According to r²SCAN, BaSiSr (space group F-43m, no. 216) has an average electron effective mass of 1.15 m_0.